Relaxed structures from a DFT study of these cases:
- a 2-atom Au cluster on monolayer MoSe2
- a single Au adatom on monolayer MoSe2
- a 3-atom Au cluster on monolayer MoSe2
- a 4-atom Au cluster on monolayer MoSe2
- a 5-atom Au cluster on monolayer MoSe2
- a 6-atom Au cluster on monolayer MoSe2

They can include metastable forms and reference structures, such as a clean host or a free molecule. Learned potentials proposed many of the starting structures, and made any amorphous part.

A slab (AuMo16Se32, net moment 1 μB), relaxed in r2SCAN+rVV10:
49
Lattice="13.2152 0 0 6.6076 11.4447 0 0 0 21.8" pbc="T T F"
Se 11.56 0.949 1.997
Se 1.653 0.952 1.998
Se 4.955 0.953 2
Se 8.259 0.953 2.002
Se 3.307 3.817 1.997
Se 6.608 3.816 2
Se 9.907 3.813 1.997
Se 13.215 3.815 2.005
Se 4.955 6.676 2.004
Se 8.261 6.676 2.003
Se 11.564 6.68 1.999
Se 14.871 6.679 1.999
Se 6.607 9.538 2.004
Se 9.911 9.537 2.001
Se 13.215 9.537 2.002
Se 16.52 9.537 2.001
Mo 3.304 -0.001 3.657
Mo 6.607 0 3.657
Mo 13.214 0.004 3.659
Mo 11.549 2.85 3.651
Mo 1.663 2.856 3.655
Mo 4.957 2.861 3.654
Mo 8.256 2.861 3.657
Mo 6.607 5.721 3.659
Mo 9.914 5.72 3.658
Mo 13.219 5.737 3.654
Mo 16.516 5.721 3.661
Mo 8.26 8.584 3.659
Mo 11.562 8.585 3.658
Mo 14.869 8.585 3.658
Mo 18.169 8.584 3.66
Mo 16.518 11.441 3.658
Se 11.56 0.949 5.317
Se 1.655 0.955 5.318
Se 4.956 0.954 5.314
Se 8.258 0.953 5.313
Se 3.307 3.812 5.318
Se 6.607 3.814 5.314
Se 9.906 3.814 5.316
Se 13.224 3.816 5.275
Se 4.956 6.676 5.316
Se 8.261 6.675 5.314
Se 11.562 6.68 5.317
Se 14.868 6.68 5.32
Se 6.608 9.539 5.315
Se 9.911 9.538 5.316
Se 13.215 9.539 5.314
Se 16.519 9.537 5.316
Au 13.854 3.852 7.654

A slab (AuMo16Se32, net moment 1 μB), relaxed in r2SCAN+rVV10:
49
Lattice="13.2152 0 0 6.6076 11.4447 0 0 0 21.8" pbc="T T F"
Se 1.653 0.953 2.004
Se 4.955 0.953 2.004
Se 8.256 0.954 1.993
Se 11.567 0.953 1.992
Se 3.304 3.819 2.004
Se 6.606 3.812 1.992
Se 9.911 3.814 1.992
Se 13.217 3.812 1.992
Se 4.954 6.677 2.006
Se 8.261 6.679 1.992
Se 11.562 6.679 1.992
Se 14.869 6.677 2.006
Se 6.605 9.536 2.004
Se 9.911 9.538 2.004
Se 13.218 9.536 2.004
Se 16.519 9.535 2.006
Mo 9.911 0.01 3.646
Mo 8.258 2.86 3.65
Mo 11.565 2.86 3.649
Mo 6.617 5.717 3.645
Mo 9.912 5.724 3.649
Mo 13.205 5.717 3.646
Mo 3.304 0 3.661
Mo 6.61 -0.001 3.658
Mo 13.213 -0.001 3.659
Mo 4.956 2.864 3.658
Mo 14.867 2.864 3.658
Mo 3.304 5.724 3.668
Mo 4.954 8.583 3.667
Mo 8.258 8.582 3.659
Mo 11.565 8.582 3.659
Mo 14.869 8.583 3.668
Se 1.65 0.955 5.315
Se 4.958 0.955 5.315
Se 8.261 0.958 5.31
Se 11.562 0.958 5.31
Se 3.304 3.812 5.322
Se 6.612 3.814 5.31
Se 9.912 3.815 5.304
Se 13.211 3.813 5.31
Se 4.956 6.676 5.323
Se 8.263 6.672 5.31
Se 11.56 6.673 5.31
Se 14.867 6.676 5.324
Se 6.61 9.539 5.322
Se 9.912 9.535 5.315
Se 13.213 9.539 5.322
Se 16.519 9.539 5.323
Au 16.523 7.597 7.37

A slab (AuMo16Se32, net moment 1 μB), relaxed in r2SCAN+rVV10:
49
Lattice="13.2152 0 0 6.6076 11.4447 0 0 0 21.8" pbc="T T F"
Se 1.651 0.953 2.001
Se 4.956 0.954 2.009
Se 8.26 0.953 2.001
Se 11.563 0.954 2.002
Se 3.302 3.818 1.996
Se 6.61 3.818 1.995
Se 9.911 3.814 2.004
Se 13.216 3.814 2.004
Se 4.956 6.677 1.997
Se 8.262 6.675 1.996
Se 11.563 6.679 2.005
Se 14.865 6.675 1.996
Se 6.607 9.54 1.997
Se 9.913 9.534 1.999
Se 13.214 9.534 2
Se 16.519 9.539 1.997
Mo 4.956 2.88 3.65
Mo 0 0 3.658
Mo 9.911 0 3.658
Mo 1.655 2.859 3.66
Mo 8.256 2.86 3.659
Mo 11.563 2.86 3.659
Mo 6.61 5.725 3.654
Mo 9.911 5.723 3.659
Mo 13.216 5.723 3.659
Mo 16.517 5.725 3.654
Mo 4.956 8.585 3.653
Mo 8.257 8.58 3.651
Mo 11.563 8.586 3.664
Mo 14.869 8.58 3.651
Mo 9.904 11.436 3.659
Mo 13.223 11.436 3.659
Se 4.956 0.942 5.293
Se 1.649 0.952 5.32
Se 8.262 0.952 5.32
Se 11.563 0.953 5.316
Se 3.302 3.823 5.315
Se 6.609 3.823 5.315
Se 9.91 3.815 5.315
Se 13.216 3.815 5.315
Se 4.956 6.679 5.309
Se 8.259 6.678 5.314
Se 11.563 6.674 5.318
Se 14.868 6.678 5.314
Se 6.607 9.535 5.312
Se 9.906 9.534 5.321
Se 13.221 9.534 5.321
Se 16.52 9.535 5.312
Au 11.552 11.306 7.542

A slab (AuMo16Se32, net moment 1 μB), relaxed in PBEsol:
49
Lattice="13.0708 0 0 6.5354 11.3196 0 0 0 21.5617" pbc="T T F"
Se 8.167 0.943 1.945
Se 11.44 0.942 1.945
Se 6.534 3.771 1.945
Se 9.803 3.773 1.944
Se 13.073 3.771 1.945
Se 8.17 6.606 1.945
Se 11.436 6.606 1.945
Se 1.634 0.943 1.956
Se 4.901 0.943 1.956
Se 3.268 3.779 1.959
Se 4.898 6.605 1.962
Se 14.708 6.605 1.962
Se 6.53 9.43 1.959
Se 9.803 9.433 1.956
Se 13.076 9.43 1.959
Se 16.338 9.429 1.962
Mo 3.268 0 3.619
Mo 6.538 -0.001 3.618
Mo 9.803 0.011 3.606
Mo 13.068 -0.001 3.618
Mo 4.903 2.833 3.618
Mo 8.169 2.829 3.608
Mo 11.438 2.829 3.607
Mo 14.704 2.833 3.618
Mo 6.546 5.654 3.605
Mo 9.803 5.661 3.607
Mo 13.061 5.654 3.606
Mo 16.339 5.663 3.632
Mo 8.167 8.487 3.618
Mo 11.439 8.487 3.618
Mo 14.707 8.489 3.632
Mo 17.97 8.489 3.632
Se 1.632 0.945 5.28
Se 4.903 0.944 5.28
Se 8.171 0.949 5.276
Se 11.435 0.949 5.276
Se 3.268 3.767 5.287
Se 6.541 3.772 5.276
Se 9.803 3.773 5.269
Se 13.065 3.771 5.276
Se 4.901 6.604 5.295
Se 8.174 6.599 5.276
Se 11.432 6.599 5.276
Se 14.705 6.604 5.295
Se 6.541 9.436 5.287
Se 9.803 9.431 5.28
Se 13.066 9.436 5.287
Se 16.339 9.433 5.295
Au 16.341 7.522 7.305

A slab (AuMo16Se32, net moment 1 μB), relaxed in rev-vdW-DF2:
49
Lattice="13.2148 0 0 6.6074 11.4444 0 0 0 21.7994" pbc="T T F"
Se 1.653 0.952 1.989
Se 4.954 0.953 1.989
Se 8.256 0.955 1.977
Se 11.566 0.953 1.976
Se 3.304 3.819 1.989
Se 6.607 3.812 1.976
Se 9.91 3.814 1.977
Se 13.216 3.813 1.976
Se 4.955 6.676 1.989
Se 8.261 6.68 1.976
Se 11.562 6.679 1.976
Se 14.867 6.676 1.99
Se 6.605 9.535 1.99
Se 9.911 9.539 1.989
Se 13.218 9.535 1.989
Se 16.518 9.537 1.989
Mo 9.911 0.013 3.645
Mo 11.564 2.86 3.649
Mo 6.619 5.715 3.645
Mo 9.911 5.724 3.648
Mo 13.203 5.715 3.646
Mo 3.304 0 3.663
Mo 6.61 -0.001 3.659
Mo 13.212 -0.001 3.659
Mo 4.956 2.864 3.658
Mo 8.258 2.86 3.651
Mo 14.866 2.864 3.658
Mo 16.519 5.726 3.667
Mo 8.257 8.581 3.66
Mo 11.565 8.581 3.659
Mo 14.87 8.582 3.667
Mo 18.167 8.582 3.667
Se 1.649 0.956 5.331
Se 4.959 0.956 5.331
Se 8.261 0.957 5.327
Se 11.561 0.959 5.327
Se 3.304 3.813 5.336
Se 6.611 3.814 5.327
Se 9.912 3.816 5.319
Se 13.21 3.813 5.327
Se 4.955 6.677 5.337
Se 8.263 6.671 5.326
Se 11.559 6.672 5.326
Se 14.868 6.676 5.338
Se 6.608 9.538 5.337
Se 9.912 9.534 5.331
Se 13.213 9.538 5.337
Se 16.519 9.537 5.337
Au 16.522 7.602 7.437

A slab (Au2Mo16Se32), relaxed in r2SCAN+rVV10:
50
Lattice="13.2152 0 0 6.6076 11.4447 0 0 0 21.8" pbc="T T F"
Se 1.65 0.952 2.011
Se 4.952 0.954 1.987
Se 8.277 0.968 1.991
Se 11.574 0.955 2.011
Se 3.302 3.811 1.988
Se 6.606 3.814 2.035
Se 9.903 3.809 2.02
Se 13.207 3.81 1.998
Se 4.977 6.684 1.991
Se 8.251 6.672 2.02
Se 11.55 6.668 2.001
Se 14.858 6.678 1.973
Se 6.614 9.546 2.011
Se 9.903 9.533 1.998
Se 13.212 9.528 1.973
Se 16.528 9.543 1.991
Mo 13.215 5.721 3.647
Mo 16.52 5.741 3.619
Mo 11.562 8.584 3.647
Mo 14.866 8.583 3.633
Mo 13.232 11.436 3.619
Mo 0.001 0.001 3.674
Mo 9.916 0 3.655
Mo 8.261 2.848 3.682
Mo 4.939 2.852 3.664
Mo 11.564 2.86 3.669
Mo 14.863 2.868 3.654
Mo 6.597 5.73 3.682
Mo 9.905 5.719 3.671
Mo 4.958 8.587 3.655
Mo 8.258 8.585 3.669
Mo 9.915 11.437 3.654
Se 4.977 0.914 5.28
Se 8.259 0.931 5.315
Se 1.681 0.97 5.349
Se 11.561 0.95 5.324
Se 9.916 3.812 5.33
Se 13.219 3.824 5.317
Se 3.28 3.853 5.28
Se 4.935 6.687 5.315
Se 8.259 6.681 5.33
Se 11.571 6.68 5.31
Se 14.87 6.683 5.293
Se 6.604 9.537 5.324
Se 9.921 9.536 5.317
Se 13.223 9.537 5.293
Se 16.512 9.534 5.303
Se 6.591 3.805 5.359
Au 5.358 3.093 7.54
Au 3.155 1.821 7.611

A slab (Au2Mo16Se32), relaxed in r2SCAN+rVV10:
50
Lattice="13.2152 0 0 6.6076 11.4447 0 0 0 21.8" pbc="T T F"
Se 1.661 0.949 1.998
Se 11.567 0.945 1.975
Se 4.95 0.962 2.01
Se 8.25 0.959 1.992
Se 3.306 3.814 2.01
Se 6.598 3.816 2.009
Se 9.895 3.827 1.992
Se 13.22 3.816 1.987
Se 4.964 6.671 1.998
Se 8.266 6.672 2.017
Se 11.565 6.675 2.035
Se 14.869 6.672 1.987
Se 6.62 9.53 2
Se 9.919 9.534 2.018
Se 13.197 9.546 1.992
Se 16.528 9.539 1.975
Mo 0.001 0 3.648
Mo 9.912 -0.001 3.635
Mo 11.548 2.854 3.621
Mo 4.956 8.582 3.647
Mo 14.866 8.6 3.621
Mo 3.304 0.001 3.668
Mo 6.605 0.004 3.656
Mo 1.649 2.855 3.655
Mo 4.953 2.863 3.672
Mo 8.255 2.861 3.656
Mo 3.308 5.728 3.654
Mo 6.607 5.721 3.668
Mo 9.907 5.709 3.679
Mo 13.231 5.713 3.664
Mo 8.265 8.581 3.671
Mo 11.573 8.593 3.68
Se 8.267 0.95 5.304
Se 1.644 0.953 5.318
Se 4.959 0.954 5.325
Se 11.557 0.955 5.294
Se 3.278 3.83 5.347
Se 6.609 3.812 5.324
Se 9.913 3.793 5.316
Se 13.197 3.777 5.284
Se 4.953 6.684 5.318
Se 8.255 6.673 5.33
Se 14.891 6.711 5.284
Se 6.6 9.541 5.31
Se 9.911 9.543 5.33
Se 13.235 9.546 5.317
Se 16.515 9.542 5.294
Se 11.575 6.669 5.352
Au 12.787 5.971 7.517
Au 14.983 4.702 7.676

A slab (Au2Mo16Se32), relaxed in r2SCAN+rVV10:
50
Lattice="13.2152 0 0 6.6076 11.4447 0 0 0 21.8" pbc="T T F"
Se 1.653 0.953 2.003
Se 4.956 0.954 2.006
Se 8.258 0.953 2.003
Se 11.564 0.954 2.004
Se 3.301 3.805 1.993
Se 6.61 3.804 1.993
Se 9.912 3.815 2.004
Se 13.215 3.814 2.004
Se 4.955 6.676 2.003
Se 8.27 6.68 1.993
Se 11.563 6.677 2.003
Se 14.857 6.679 1.993
Se 6.616 9.545 1.993
Se 9.912 9.537 2.006
Se 13.215 9.538 2.005
Se 16.511 9.545 1.993
Mo 6.629 5.71 3.644
Mo 16.498 5.71 3.645
Mo 18.171 8.608 3.643
Mo 0.003 -0.001 3.66
Mo 3.303 0.001 3.662
Mo 6.609 0 3.662
Mo 9.909 -0.001 3.66
Mo 1.654 2.859 3.66
Mo 4.956 2.865 3.659
Mo 8.257 2.86 3.66
Mo 11.563 2.861 3.66
Mo 9.912 5.725 3.66
Mo 13.215 5.725 3.659
Mo 8.256 8.582 3.66
Mo 11.564 8.582 3.662
Mo 14.871 8.581 3.659
Se 4.956 6.677 5.25
Se 1.651 0.954 5.319
Se 4.956 0.957 5.318
Se 8.26 0.954 5.319
Se 11.563 0.954 5.317
Se 3.301 3.818 5.318
Se 6.61 3.819 5.318
Se 9.911 3.815 5.317
Se 13.215 3.815 5.317
Se 8.257 6.672 5.318
Se 11.564 6.675 5.319
Se 14.868 6.672 5.318
Se 6.603 9.538 5.318
Se 9.909 9.536 5.318
Se 13.218 9.535 5.318
Se 16.523 9.537 5.317
Au 4.963 6.677 7.638
Au 4.976 6.677 10.116

A slab (Au2Mo16Se32), relaxed in r2SCAN+rVV10:
50
Lattice="13.2152 0 0 6.6076 11.4447 0 0 0 21.8" pbc="T T F"
Se 8.254 0.946 1.993
Se 11.567 0.947 1.992
Se 1.654 0.953 2.002
Se 4.955 0.953 2.004
Se 3.304 3.817 2.002
Se 6.598 3.816 1.994
Se 9.911 3.815 2.009
Se 13.223 3.815 1.992
Se 4.953 6.677 2.006
Se 8.254 6.683 1.994
Se 11.568 6.684 1.994
Se 14.87 6.677 2.005
Se 6.606 9.535 2.002
Se 9.912 9.539 2.004
Se 13.217 9.536 2.003
Se 16.519 9.534 2.005
Mo 8.238 2.848 3.649
Mo 11.585 2.849 3.647
Mo 9.912 5.749 3.649
Mo 3.304 0 3.661
Mo 9.912 0.004 3.655
Mo 1.653 2.863 3.657
Mo 4.955 2.864 3.659
Mo 3.304 5.721 3.663
Mo 6.611 5.72 3.657
Mo 13.212 5.72 3.656
Mo 4.957 8.584 3.663
Mo 8.258 8.583 3.659
Mo 11.566 8.583 3.66
Mo 14.866 8.584 3.663
Mo 6.606 11.443 3.657
Mo 13.217 11.443 3.66
Se 1.65 0.954 5.315
Se 4.956 0.954 5.317
Se 8.259 0.953 5.318
Se 11.566 0.953 5.317
Se 3.302 3.813 5.319
Se 6.606 3.813 5.318
Se 9.911 3.815 5.252
Se 13.217 3.813 5.317
Se 4.959 6.674 5.318
Se 8.26 6.678 5.318
Se 11.564 6.677 5.318
Se 14.862 6.673 5.317
Se 6.609 9.54 5.318
Se 9.911 9.536 5.317
Se 13.214 9.538 5.32
Se 16.519 9.543 5.317
Au 10.116 3.696 7.628
Au 10.43 3.513 10.082

A slab (Au2Mo16Se32), relaxed in PBEsol:
50
Lattice="13.0708 0 0 6.5354 11.3196 0 0 0 21.5617" pbc="T T F"
Se 8.159 0.949 1.942
Se 11.441 0.934 1.923
Se 9.785 3.789 1.944
Se 13.076 3.776 1.943
Se 14.704 6.597 1.943
Se 13.048 9.441 1.944
Se 16.349 9.434 1.923
Se 1.644 0.939 1.95
Se 4.895 0.953 1.963
Se 3.27 3.772 1.97
Se 6.523 3.774 1.963
Se 4.91 6.597 1.95
Se 8.178 6.598 1.974
Se 11.441 6.601 1.992
Se 6.55 9.425 1.952
Se 9.813 9.428 1.974
Mo 0.001 0 3.604
Mo 3.269 0.002 3.628
Mo 6.533 0.004 3.614
Mo 9.804 -0.001 3.59
Mo 4.902 2.83 3.636
Mo 8.164 2.83 3.614
Mo 11.418 2.821 3.576
Mo 14.698 2.822 3.616
Mo 9.802 5.646 3.643
Mo 6.534 5.658 3.628
Mo 13.087 5.651 3.63
Mo 16.342 5.669 3.616
Mo 4.902 8.488 3.604
Mo 8.175 8.486 3.631
Mo 11.449 8.497 3.643
Mo 14.702 8.51 3.576
Se 1.623 0.939 5.283
Se 4.907 0.94 5.292
Se 8.178 0.939 5.266
Se 11.429 0.943 5.255
Se 9.803 3.747 5.282
Se 13.046 3.732 5.254
Se 3.237 3.791 5.318
Se 6.541 3.77 5.292
Se 4.9 6.614 5.283
Se 8.165 6.6 5.297
Se 11.453 6.593 5.331
Se 14.728 6.646 5.254
Se 6.527 9.438 5.274
Se 9.803 9.438 5.297
Se 13.094 9.445 5.282
Se 16.335 9.44 5.255
Au 14.902 4.603 7.453
Au 12.695 5.877 7.463

A slab (Au2Mo16Se32), relaxed in rev-vdW-DF2:
50
Lattice="13.2148 0 0 6.6074 11.4444 0 0 0 21.7994" pbc="T T F"
Se 1.66 0.949 1.982
Se 11.567 0.946 1.96
Se 4.95 0.961 1.993
Se 8.251 0.958 1.976
Se 3.306 3.813 1.994
Se 6.598 3.816 1.992
Se 9.895 3.825 1.976
Se 13.219 3.816 1.973
Se 4.963 6.671 1.982
Se 8.266 6.671 2.001
Se 11.565 6.675 2.02
Se 14.868 6.672 1.973
Se 6.62 9.53 1.985
Se 9.918 9.534 2.001
Se 13.198 9.545 1.976
Se 16.527 9.538 1.96
Mo 0.001 0.001 3.648
Mo 9.912 -0.001 3.636
Mo 11.548 2.854 3.623
Mo 4.956 8.582 3.648
Mo 14.865 8.6 3.623
Mo 3.304 0.001 3.667
Mo 6.605 0.004 3.656
Mo 1.649 2.855 3.654
Mo 4.953 2.862 3.671
Mo 8.255 2.861 3.656
Mo 3.308 5.728 3.654
Mo 6.606 5.721 3.667
Mo 9.906 5.708 3.678
Mo 13.231 5.713 3.665
Mo 8.265 8.58 3.67
Mo 11.573 8.595 3.678
Se 1.644 0.953 5.333
Se 4.958 0.954 5.339
Se 8.266 0.95 5.319
Se 11.557 0.955 5.311
Se 6.608 3.812 5.339
Se 9.911 3.793 5.332
Se 13.198 3.778 5.302
Se 4.953 6.683 5.333
Se 8.254 6.673 5.345
Se 14.89 6.708 5.302
Se 6.601 9.541 5.325
Se 9.911 9.543 5.345
Se 13.234 9.548 5.332
Se 16.515 9.542 5.311
Se 3.278 3.83 5.36
Se 11.573 6.67 5.363
Au 12.761 5.984 7.567
Au 14.986 4.699 7.72

A slab (Au2Mo16Se32), relaxed in PBEsol:
50
Lattice="13.0708 0 0 6.5354 11.3196 0 0 0 21.5617" pbc="T T F"
Se 3.265 3.765 1.949
Se 6.538 3.765 1.949
Se 8.177 6.605 1.949
Se 14.697 6.605 1.949
Se 6.541 9.439 1.949
Se 16.333 9.439 1.949
Se 1.635 0.943 1.955
Se 4.902 0.944 1.958
Se 8.168 0.943 1.955
Se 11.437 0.943 1.956
Se 9.803 3.773 1.956
Se 13.071 3.773 1.956
Se 4.901 6.603 1.966
Se 11.437 6.604 1.955
Se 9.803 9.433 1.958
Se 13.071 9.433 1.958
Mo 0.002 0 3.618
Mo 3.267 0.001 3.62
Mo 6.537 0.001 3.62
Mo 9.801 0 3.618
Mo 1.635 2.828 3.618
Mo 4.902 2.834 3.619
Mo 8.168 2.828 3.618
Mo 11.437 2.83 3.618
Mo 6.557 5.647 3.61
Mo 16.317 5.647 3.611
Mo 9.804 5.662 3.618
Mo 13.07 5.662 3.618
Mo 8.166 8.488 3.619
Mo 11.437 8.488 3.62
Mo 14.708 8.488 3.619
Mo 17.972 8.514 3.611
Se 4.902 6.603 5.224
Se 1.634 0.943 5.284
Se 4.901 0.945 5.283
Se 8.17 0.944 5.284
Se 11.437 0.944 5.281
Se 3.264 3.772 5.285
Se 6.539 3.772 5.284
Se 9.804 3.773 5.281
Se 13.07 3.773 5.281
Se 8.172 6.6 5.285
Se 11.437 6.603 5.284
Se 14.702 6.601 5.285
Se 6.534 9.437 5.285
Se 9.802 9.432 5.283
Se 13.072 9.432 5.283
Se 16.339 9.437 5.284
Au 4.908 6.603 7.601
Au 4.92 6.604 10.081

A slab (Au2Mo16Se32), relaxed in rev-vdW-DF2:
50
Lattice="13.2148 0 0 6.6074 11.4444 0 0 0 21.7994" pbc="T T F"
Se 1.653 0.953 1.986
Se 4.956 0.953 1.99
Se 8.258 0.953 1.986
Se 11.563 0.954 1.987
Se 3.301 3.807 1.979
Se 6.61 3.806 1.979
Se 9.912 3.814 1.987
Se 13.214 3.814 1.987
Se 4.955 6.676 1.995
Se 8.268 6.678 1.979
Se 11.563 6.677 1.986
Se 14.858 6.677 1.979
Se 6.613 9.544 1.979
Se 9.911 9.537 1.99
Se 13.214 9.537 1.99
Se 16.513 9.544 1.979
Mo 6.63 5.709 3.649
Mo 16.496 5.709 3.649
Mo 18.17 8.609 3.649
Mo 0.002 0 3.658
Mo 3.302 0.001 3.661
Mo 6.609 0.001 3.661
Mo 9.909 0 3.658
Mo 1.653 2.859 3.658
Mo 4.956 2.865 3.659
Mo 8.258 2.859 3.658
Mo 11.563 2.861 3.659
Mo 9.912 5.724 3.658
Mo 13.214 5.724 3.658
Mo 8.256 8.581 3.659
Mo 11.563 8.582 3.661
Mo 14.87 8.581 3.659
Se 1.651 0.954 5.333
Se 4.956 0.956 5.332
Se 8.26 0.954 5.333
Se 11.563 0.954 5.331
Se 3.3 3.814 5.333
Se 6.611 3.814 5.333
Se 9.911 3.815 5.331
Se 13.215 3.815 5.331
Se 4.956 6.676 5.269
Se 8.262 6.673 5.333
Se 11.563 6.675 5.333
Se 14.864 6.673 5.333
Se 6.606 9.54 5.333
Se 9.909 9.536 5.332
Se 13.217 9.536 5.332
Se 16.52 9.54 5.333
Au 4.962 6.676 7.687
Au 4.973 6.676 10.194

A slab (Au3Mo16Se32, net moment 1 μB), relaxed in r2SCAN+rVV10:
51
Lattice="13.2152 0 0 6.6076 11.4447 0 0 0 21.8" pbc="T T F"
Se 8.258 0.948 1.985
Se 11.572 0.948 2.002
Se 1.652 0.95 2.007
Se 4.949 0.956 1.998
Se 3.3 3.812 2.007
Se 6.6 3.819 2.011
Se 9.916 3.819 1.985
Se 13.221 3.816 1.996
Se 4.956 6.681 2.007
Se 8.255 6.681 1.998
Se 11.566 6.678 1.995
Se 14.872 6.673 2.003
Se 6.611 9.539 2.007
Se 9.911 9.537 2.001
Se 13.215 9.534 1.995
Se 16.521 9.531 1.996
Mo 8.27 2.855 3.642
Mo 11.563 2.866 3.645
Mo 9.91 5.727 3.648
Mo 13.211 11.443 3.648
Mo 16.514 11.442 3.645
Mo 4.944 2.852 3.665
Mo 14.862 2.859 3.664
Mo 3.306 5.72 3.664
Mo 6.61 5.737 3.664
Mo 13.215 5.722 3.656
Mo 8.263 8.582 3.661
Mo 11.565 8.583 3.654
Mo 14.867 8.583 3.656
Mo 18.17 8.589 3.664
Mo 6.617 11.439 3.666
Mo 9.915 11.442 3.661
Se 4.959 0.945 5.321
Se 8.255 0.948 5.307
Se 1.66 0.953 5.324
Se 11.542 0.966 5.305
Se 3.295 3.814 5.325
Se 6.616 3.811 5.296
Se 9.914 3.822 5.307
Se 13.206 3.816 5.315
Se 4.952 6.684 5.325
Se 8.268 6.678 5.321
Se 11.563 6.676 5.311
Se 14.865 6.677 5.316
Se 6.612 9.53 5.324
Se 9.918 9.534 5.317
Se 13.215 9.538 5.311
Se 16.513 9.544 5.316
Au 10.604 1.506 7.538
Au 7.488 3.318 7.546
Au 9.047 2.417 9.348

A slab (Au3Mo16Se32, net moment 1 μB), relaxed in r2SCAN+rVV10:
51
Lattice="13.2152 0 0 6.6076 11.4447 0 0 0 21.8" pbc="T T F"
Se 1.649 0.958 2
Se 4.955 0.957 1.997
Se 8.262 0.959 2
Se 11.563 0.955 2.006
Se 3.303 3.814 2.004
Se 6.608 3.813 2.004
Se 9.912 3.816 2.002
Se 13.215 3.816 2.003
Se 4.956 6.674 2.002
Se 8.256 6.67 1.998
Se 11.563 6.67 1.993
Se 14.87 6.67 1.998
Se 6.6 9.539 1.997
Se 9.897 9.536 1.998
Se 13.229 9.536 1.998
Se 16.526 9.539 1.997
Mo 11.562 8.581 3.635
Mo 3.302 0.008 3.654
Mo 6.61 0.009 3.653
Mo 4.956 2.861 3.661
Mo 8.263 2.864 3.66
Mo 11.564 2.864 3.661
Mo 14.864 2.863 3.661
Mo 3.306 5.72 3.659
Mo 6.606 5.72 3.659
Mo 9.909 5.723 3.659
Mo 13.217 5.723 3.659
Mo 4.956 8.582 3.658
Mo 8.237 8.576 3.656
Mo 14.89 8.576 3.656
Mo 6.609 11.443 3.661
Mo 16.517 11.443 3.661
Se 1.653 0.955 5.321
Se 4.956 0.957 5.322
Se 8.259 0.956 5.321
Se 11.563 0.954 5.317
Se 3.303 3.815 5.317
Se 6.609 3.814 5.317
Se 9.913 3.818 5.319
Se 13.214 3.818 5.319
Se 4.956 6.674 5.319
Se 8.256 6.67 5.32
Se 11.563 6.685 5.31
Se 14.87 6.67 5.32
Se 6.602 9.537 5.322
Se 9.887 9.536 5.281
Se 13.239 9.536 5.28
Se 16.525 9.537 5.322
Au 10.159 9.613 7.704
Au 12.965 9.612 7.701
Au 11.566 9.639 9.87

A slab (Au3Mo16Se32, net moment 1 μB), relaxed in PBEsol:
51
Lattice="13.0708 0 0 6.5354 11.3196 0 0 0 21.5617" pbc="T T F"
Se 8.167 0.938 1.94
Se 9.806 3.777 1.94
Se 13.076 3.775 1.949
Se 11.439 6.604 1.949
Se 13.071 9.431 1.949
Se 16.34 9.428 1.949
Se 1.634 0.939 1.96
Se 4.896 0.946 1.953
Se 11.445 0.938 1.955
Se 3.265 3.77 1.961
Se 6.528 3.777 1.966
Se 4.902 6.607 1.96
Se 8.164 6.607 1.953
Se 14.71 6.6 1.954
Se 6.539 9.435 1.96
Se 9.802 9.433 1.954
Mo 6.533 0 3.61
Mo 4.89 2.821 3.626
Mo 8.18 2.823 3.604
Mo 11.436 2.835 3.604
Mo 14.699 2.828 3.623
Mo 3.27 5.658 3.623
Mo 6.538 5.674 3.626
Mo 9.802 5.662 3.61
Mo 13.072 5.66 3.614
Mo 8.174 8.488 3.621
Mo 11.438 8.489 3.614
Mo 14.705 8.489 3.614
Mo 17.971 8.496 3.623
Mo 6.544 11.315 3.627
Mo 9.806 11.317 3.621
Mo 16.333 11.318 3.604
Se 1.643 0.943 5.289
Se 4.905 0.933 5.287
Se 8.168 0.941 5.281
Se 11.415 0.956 5.268
Se 3.257 3.773 5.29
Se 6.545 3.769 5.263
Se 9.805 3.776 5.281
Se 13.061 3.776 5.28
Se 4.897 6.613 5.289
Se 8.179 6.605 5.287
Se 11.437 6.603 5.277
Se 14.703 6.604 5.281
Se 6.54 9.426 5.289
Se 9.809 9.429 5.283
Se 13.071 9.433 5.277
Se 16.331 9.44 5.28
Au 10.478 1.499 7.48
Au 7.428 3.263 7.489
Au 8.955 2.384 9.327

A slab (Au3Mo16Se32, net moment 1 μB), relaxed in rev-vdW-DF2:
51
Lattice="13.2148 0 0 6.6074 11.4444 0 0 0 21.7994" pbc="T T F"
Se 8.257 0.948 1.97
Se 11.571 0.949 1.986
Se 1.653 0.951 1.99
Se 4.95 0.955 1.982
Se 3.3 3.812 1.991
Se 6.599 3.819 1.996
Se 9.915 3.82 1.97
Se 13.22 3.817 1.98
Se 4.955 6.681 1.991
Se 8.256 6.681 1.982
Se 11.565 6.677 1.981
Se 14.871 6.673 1.987
Se 6.611 9.537 1.99
Se 9.911 9.537 1.986
Se 13.215 9.534 1.981
Se 16.52 9.531 1.98
Mo 6.604 -0.001 3.649
Mo 8.27 2.855 3.643
Mo 11.562 2.867 3.644
Mo 9.91 5.726 3.65
Mo 16.513 11.442 3.644
Mo 4.943 2.852 3.665
Mo 14.861 2.859 3.663
Mo 3.306 5.721 3.664
Mo 6.61 5.738 3.663
Mo 13.216 5.722 3.656
Mo 8.263 8.582 3.661
Mo 11.564 8.583 3.655
Mo 14.867 8.583 3.656
Mo 18.169 8.589 3.663
Mo 6.618 11.438 3.665
Mo 9.914 11.442 3.661
Se 4.958 0.945 5.337
Se 1.659 0.953 5.338
Se 8.257 0.95 5.325
Se 11.543 0.965 5.314
Se 3.294 3.814 5.34
Se 6.616 3.811 5.309
Se 9.913 3.819 5.325
Se 13.206 3.816 5.33
Se 4.953 6.684 5.339
Se 8.268 6.678 5.337
Se 11.562 6.675 5.328
Se 14.865 6.677 5.332
Se 6.612 9.531 5.339
Se 9.917 9.534 5.333
Se 13.215 9.538 5.328
Se 16.512 9.544 5.331
Au 10.639 1.49 7.592
Au 7.464 3.323 7.601
Au 9.053 2.409 9.415
